Calculated properties

## HfO2:Ca (3.12 cat%) in the monoclinic P21/c phase with compensating V_O on 1.56% of sites, epitaxial constraint: polar phase (111), biaxial strain +2%, orientation of lowest energy for this phase, 1 SQS, Hf31CaO63
PBEsol results
remark: not checked against measurements
⟨ε^S⟩, static relative permittivity: 19.0
out-of-plane static permittivity at fixed strain, long axis about 55° and twofold axis about 55° from the film normal, with the normal inside the obtuse monoclinic angle: 20.1
one third of the trace of the optical dielectric tensor: 5.04
lowest principal low-frequency permittivity at constant strain, electronic plus ionic: 15.9
intermediate principal static dielectric constant at constant strain: 20.4
largest principal static dielectric constant at fixed strain: 20.8

## otherwise H-covered Si(001)-2×1, reaction SnH3* → SnH* + H2(g) (elimination from an adsorbed fragment; the group's H leaves with one of its own H atoms) at the two atoms of one dimer (Si-SnH3 and Si-H), 2.36 nm² cell
r²SCAN+rVV10 results
remark: the surface rearranged as it relaxed
TS distance between the two H atoms that become bonded: 1.21 Å
transition-state interatomic distance of the Sn–H bond broken in the reaction, smaller of two values: 1.87 Å
R(Sn-H) in the transition-state geometry, longer of the two bonds broken: 1.96 Å
lower bound on the imaginary frequency of the transition state: 1094 1/cm

## an intermediate of the gas-phase ligand exchange IrCl3 + Al(CH3)3 → Ir(CH3)Cl2 + Al(CH3)2Cl, triplet, with both the old and the new bonds, off the path
ωB97X-D3(BJ) results
Ir–Cl separation for the bond that undergoes scission in the reaction: 2.36 Å
iridium-chlorine bond order from Mayer analysis for the bond that the reaction breaks: 0.56
Al–C separation for the bond that undergoes scission in the reaction: 2.32 Å
aluminum-carbon bond order from Mayer analysis for the bond that the reaction breaks: 0.41
iridium–carbon distance for the bond that the reaction forms: 2.12 Å
Mayer bond order (MBO) of the Ir–C bond created during the reaction: 0.72

## amorphous HfF4, reaction Hf(HCOO)2* + 2 F* → Hf vacancy + HfF2(HCOO)2(g) at a top Hf atom (originally bonded to 6 F), 1.39 nm² cell
rev-vdW-DF2//r²SCAN+rVV10 results
remark: not checked against measurements; one site of one small amorphous model
etch product desorption energy: 2.89 eV

## w-aluminium nitride, Os_Al center, most stable geometry for each charge state
HSE06 results
remark: not checked against measurements
charge-state -1 relaxation volume, Fermi level pinned to the valence band edge: 6.1 Å³
ΔV_rel (q = -1, E_F = E_C): -0.9 Å³
slope of defect formation energy vs. (001) biaxial tensile strain, charge state -1, Fermi level at VBM: -359 meV/%
strain derivative of the defect formation energy under uniaxial tension along [100], charge state -1, Fermi level at the VBM: -127 meV/%

## the bcc Mo(110) / 15 atomic planes of Ta-terminated rock-salt TaN(111) / bcc Mo(110) junction, listed from the bottom up, matched at 6:5:6 surface cells, strained by up to 0.9%, each crystal's close-packed rows turned from the last one's by 19° then 19°
r²SCAN + Landauer transport results
remark: this method missed its lab check on sharp joins of pure metals; an idealized interface; a layer is distorted or partly rebuilt
Sharvin-corrected specific resistance: 2.98 fΩ m²
average electron reflection coefficient: 77.8 %
area-normalised Landauer conductance, G/A: 0.2607 ×10¹⁵ S/m²

## molybdenum (Mo) in Im-3m, under equibiaxial tensile strain in the (100) plane, relaxed along the normal
RPBE results
true stress averaged over the two in-plane directions at ε_biax = 0.8%: 3.84 GPa
true stress averaged over the two in-plane directions at ε_biax = 2%: 9.22 GPa
true stress averaged over the two in-plane directions at ε_biax = 4%: 16.9 GPa
true stress averaged over the two in-plane directions at ε_biax = 6%: 23.0 GPa
true stress averaged over the two in-plane directions at ε_biax = 8%: 26.5 GPa
true stress averaged over the two in-plane directions at ε_biax = 8.5%: 26.6 GPa

## amorphous SiO2 with 4.1 OH per nm², reaction O-H* + Mo(NtBu)2(NMe2)2 → O-Mo(NtBu)2(NMe2)* + HNMe2 (Mo(NtBu)2(NMe2)2 = bis(tert-butylimido)bis(dimethylamido)molybdenum) at a full inhibitor layer of acetic acid (bound by AcOH + OH* → C2H3O2* + H2O; 3.4 per nm²), 1.45 nm² cell
r²SCAN+rVV10 results
remark: not checked against measurements; one patch of a glass that a learned potential made; the separated products may be too high; the slab has a lower form
overall reaction energy, separated reactants to separated products: -0.24 eV